Compound	Symmetry	System	Theory	Remark	Result
organosilicate glass (SiCOH) in porous form (methyl:Si = 2:3, cell formula Si₂₇C₁₈O₄₅H₅₄)	-	one Ar atom, at one cell's lowest site, centred 2.95 Å from the nearest atom of the undisturbed glass, closest contact Ar to H 2.99 Å	r2SCAN on r2SCAN+rVV10 geometries	not checked against measurements; the glass is a bond-switching model	ΔE_sol (free gas → dissolved state, negative if exothermic) -0.06 eV
ZrN	Fm-3m, cubic	Cl at a vacancy trap on the N sublattice, Cl next to 6 Zr and 12 N, including the vacancy's formation, Cl taken from HCl with release of H2, removed N referred to the pure element	r²SCAN	not checked against measurements	energy of solution ΔE_sol (ZPE not included) 5.26 eV; E_sol (with ZPE) 5.28 eV
cobalt interstitial in amorphous HfSiO₄	-	charge -1, Fermi level at mid-gap, mean over cells' lowest sites	PBEsol on r2SCAN geometries	not checked against measurements; a learned potential made the glass; this method may prefer other sites	solution energy referenced to bulk Co 3.98 eV; solution energy with a gas-phase Co atom as reference -1.84 eV
Ti₅Si₃	P6₃/mcm, hexagonal	Cu_{Ti} defect, the lowest of the inequivalent sites, rich limits set by the pure elements or spontaneous vacancies, ignoring other compounds	r²SCAN	not checked against measurements	dissolution energy of Cu from bulk Cu (Ti-rich) 1.75 eV; dissolution energy of Cu from bulk Cu (Si-rich) 0.45 eV
amorphous SiCN:H dielectric whose H atomic fraction is 21% (represented by Si₄₆N₃₂C₂₆H₂₈)	-	one Xe atom, at one cell's lowest site, centred 1.7 Å from the nearest atom of the undisturbed glass, closest contact Xe to H 2.56 Å	rev-vdW-DF2 on r2SCAN+rVV10 geometries	not checked against measurements; the glass is a bond-switching model; bonds of the glass change; counted from a lower form of the glass	ΔE_sol (free gas → dissolved state, negative if exothermic) -0.15 eV
one Ca interstitial in FSG (SiOF) with 7% F	-	charge +2, Fermi level at mid-gap, mean over cells' lowest sites	r2SCAN+rVV10 on r2SCAN geometries	not checked against measurements; the glass is a bond-switching model	solution energy referenced to bulk Ca -2.19 eV; solution energy with a gas-phase Ca atom as reference -4.42 eV
amorphous SiN:H network in which H makes up 20% of the atoms (Si₄₄N₆₂H₂₆ cell)	-	one H2O molecule, at one cell's lowest site, centred 2.04 Å from the nearest atom of the undisturbed glass, closest contact O to H 1.95 Å	rev-vdW-DF2 on r2SCAN+rVV10 geometries	not checked against measurements; the glass is a bond-switching model; for the intact gas, which may also react with the glass	ΔE_sol (free gas → dissolved state, negative if exothermic) -0.65 eV
an extra Na atom in amorphous ZrSiO4	-	charge +1, Fermi level at mid-gap, mean over cells' lowest sites	r²SCAN	not checked against measurements; a learned potential made the glass	solution energy referenced to bulk Na -2.83 eV; solution energy with a gas-phase Na atom as reference -3.90 eV
P-doped amorphous SiO2 (PSG) with eight Si atoms for every P atom (simulation cell Si₃₂P₄O₇₄)	-	one He atom, at one cell's lowest site, centred 3.04 Å from the nearest atom of the undisturbed glass, closest contact He to O 3.08 Å	PBE0-D3(BJ) on r2SCAN+rVV10 geometries	not checked against measurements; the glass is a bond-switching model	ΔE_sol (free gas → dissolved state, negative if exothermic) -0.05 eV
WC	P-6m2, hexagonal	Ruᵢ defect	r²SCAN	not checked against measurements	solution energy of Ru relative to bulk Ru 10.93 eV
one La interstitial in carbon-doped oxide (SiCOH) with a methyl-to-Si ratio of 1/3	-	charge +1, Fermi level at mid-gap, mean over cells' lowest sites	PBEsol on r2SCAN geometries	not checked against measurements; the glass is a bond-switching model	solution energy referenced to bulk La -1.09 eV; solution energy with a gas-phase La atom as reference -5.83 eV
AlCo	Pm-3m, cubic	F at a vacancy trap on the Al sublattice, F next to 4 Al and 1 Co, one Co atom moved from its own site to a site of Al, including the vacancy's formation, F taken from HF with release of H2, removed Al referred to the pure element	r²SCAN	not checked against measurements; run without spin, though r2SCAN would give the crystal moments; run without spin, though it lies lower with spin	energy of solution ΔE_sol (ZPE not included) 4.93 eV; E_sol (with ZPE) 4.85 eV
glassy HfO₂	-	one Ne atom, at one cell's lowest site, centred 2.07 Å from the nearest atom of the undisturbed glass, closest contact Ne to O 2.30 Å	r2SCAN on r2SCAN+rVV10 geometries	not checked against measurements; a learned potential made the glass	ΔE_sol (free gas → dissolved state, negative if exothermic) 0.83 eV
Ti₂CN	I4₁/amd, tetragonal	Co_{N} defect, an ordered alloy	PBEsol on r2SCAN geometries	not checked against measurements	heat of solution of cobalt (references: bulk Co, N₂) 6.19 eV
SiO₂ (amorphous, low density)	-	one N2 molecule, at one cell's lowest site, centred 3.29 Å from the nearest atom of the undisturbed glass, closest contact N to O 3.29 Å	PBE0-D3(BJ) on r2SCAN+rVV10 geometries	not checked against measurements; the glass is a bond-switching model	ΔE_sol (free gas → dissolved state, negative if exothermic) -0.26 eV
OSG (SiCOH) with one methyl group per Si atom (modeled as Si₂₂C₂₂O₃₃H₆₆)	-	one Ar atom, at one cell's lowest site, centred 2.87 Å from the nearest atom of the undisturbed glass, closest contact Ar to H 2.94 Å	r2SCAN+rVV10	not checked against measurements; the glass is a bond-switching model	ΔE_sol (free gas → dissolved state, negative if exothermic) -0.21 eV; zero-point energy (ZPE) contribution to the energy of solution 0.01 eV
TiSi₂	Fddd, orthorhombic	Ruᵢ defect	PBEsol on r2SCAN geometries	not checked against measurements	solution energy of Ru relative to bulk Ru 2.65 eV
CuAl2	I4/mcm	I trapped at a vacancy of Cu, I next to 3 Cu and 10 Al, one Al atom moved from its own site to a site of Cu, including the vacancy's formation, I taken from HI with release of H2, removed Cu referred to the pure element	r2SCAN+rVV10 on rescaled r2SCAN geometries	not checked against measurements	energy of solution ΔE_sol (ZPE not included) 3.44 eV; ZPE-corrected solution energy (ZPE from r2SCAN) 3.45 eV
an extra Al atom in amorphous GeO2	-	charge +3, Fermi level at mid-gap, mean over cells' lowest sites	DD-PBE0 on r2SCAN geometries	not checked against measurements; a learned potential made the glass	solution energy with a gas-phase Al atom as reference -6.81 eV
Al₂Pt	Fm-3m, cubic	Cl at a vacancy trap on the Al sublattice, Cl next to 4 Pt and 6 Al, including the vacancy's formation, Cl taken from HCl with release of H2, removed Al referred to the pure element	r²SCAN	not checked against measurements	energy of solution ΔE_sol (ZPE not included) 3.16 eV; E_sol (with ZPE) 3.13 eV
Al3Sc	Pm-3m	P trapped at a vacancy of Al, P next to 4 Sc and 8 Al, including the vacancy's formation, P taken from PH3 with release of H2, removed Al referred to the pure element	r²SCAN	not checked against measurements	energy of solution ΔE_sol (ZPE not included) 0.40 eV; E_sol (with ZPE) 0.19 eV
NiSi	Pnma, orthorhombic	Al_{Si} defect	r²SCAN	not checked against measurements	Al impurity formation energy, referenced to bulk Al and bulk Si -0.17 eV
amorphous SiCN:H dielectric whose H atomic fraction is 39% (represented by Si₃₆N₂₂C₂₈H₅₄)	-	one N2 molecule, at one cell's lowest site, centred 2.75 Å from the nearest atom of the undisturbed glass, closest contact N to H 2.67 Å	r2SCAN+rVV10	not checked against measurements; the glass is a bond-switching model	ΔE_sol (free gas → dissolved state, negative if exothermic) -0.25 eV; zero-point energy (ZPE) contribution to the energy of solution 0.02 eV
Nb₄N₃	I4/mmm, tetragonal	Ru_{N} defect, the lowest of the inequivalent sites	r²SCAN	not checked against measurements	heat of solution of ruthenium (references: bulk Ru, N₂) 7.37 eV